Calculated properties

The (11-20) face of In2AlAs3 (P3m1, no. 156) (4.3 Å slab) was studied in HSEsol, where its electron affinity χ equals 3.45 eV.

A two-dimensional crystal of boron nitride (Fmm2, no. 42) (4-layer) was studied in HSE06, where its electron affinity χ equals 1.50 eV. When BN (cubic, F-43m) is measured, the electron affinity is -0.3 eV.